First-principles data

With PBE, we obtain for Pb2TiHfO6 [Amm2] (under 1.5 GPa pressure) (remark: doubtful) an average electron effective mass of 1.03 mₑ.
Calculations on lead zirconate [Amm2] (+2% uniaxial deformation along [010], cell otherwise fixed) with r²SCAN yield an average electron effective mass of 0.36 mₑ.
Calculations on BaSnP2O8 [C2/m] (+1.6% uniaxial strain along [001]) with PBE yield an average electron effective mass of 0.70 mₑ.
With r2SCAN+D3(BJ), we obtain for CdHgSSe [P3m1] an average electron effective mass of 0.05 mₑ.
With PBE, we obtain for Ca3PbF8 [P4/mmm] (strained +5.4% in shear between [110] and [001]) an average electron effective mass of 1.39 mₑ.
Calculations on Zn5Se2Te3 [R3m] (-1% biaxial strain in the (10-10) plane) with PBE yield an average electron effective mass of 0.08 mₑ.
Calculations on YIn3Al2N6 [Cm] with rev-vdW-DF2 yield an average electron effective mass of 0.16 mₑ.
Calculations on KNaNiF4 [Fmm2] (under 5 GPa pressure) with r²SCAN yield an average electron effective mass of 5.10 mₑ.